Computed values

In-Ga-Zn oxide (amorphous, 3:2:1 metal atomic ratio), O atom (bonded to 3 In; to 4 In without the defect; 3.14 Å from the defect) at interstitial H (charge -1; as a hydroxyl; nearest metals Ga at 2.5 Å, Ga at 2.6 Å, Ga at 2.6 Å, In at 2.8 Å and In at 2.8 Å) / HSE06 on r2SCAN geometries (remark: such values missed their lab check; a learned potential made the glass; it may ionize in a larger cell; metals trap two of the electrons, and in HSE06 such forms are almost never as stable as charge +1; includes a lasting rearrangement of the glass) / C_Q(¹⁷O) 3.68 MHz
amorphous In-Ga-Zn oxide (In:Ga:Zn = 4:1:1), O atom (bonded to 1 In and 2 Zn; 3.09 Å from the defect) at interstitial H (charge +1; as a hydroxyl; nearest metals In at 2.5 Å, In at 2.5 Å, In at 2.8 Å, In at 3.0 Å and In at 3.3 Å) / r2SCAN (remark: such values missed their lab check; a learned potential made the glass) / C_Q(¹⁷O) 5.36 MHz / EFG tensor asymmetry 0.18
amorphous In-Ga-Zn oxide (In:Ga:Zn = 5:1:6), O atom (bonded to 1 In and 3 Zn at 1.93 to 2.15 Å), defect-free, quenched sample 6 / r2SCAN with semicore states (remark: such values missed their lab check; a learned potential made the glass) / C_Q(¹⁷O) -1.72 MHz
amorphous Ga-Zn oxide (Ga:Zn = 2:1), O atom (bonded to 3 Ga; 2.66 Å from the defect) at an O vacancy holding one H (charge +1; as H on metal; the missing O was bonded to 2 Ga and 1 Zn; nearest metals Ga at 2.1 Å, Zn at 2.4 Å, Ga at 2.5 Å, Ga at 2.6 Å and Zn at 3.2 Å) / LAK on r2SCAN geometries (remark: such values missed their lab check; a learned potential made the glass) / C_Q(¹⁷O) 5.90 MHz